Computed values

formula, symmetry, functional, calculated band gap [eV]
rhombohedral Ag3RhCa4, No. 166, DFT-HSE06, 0.00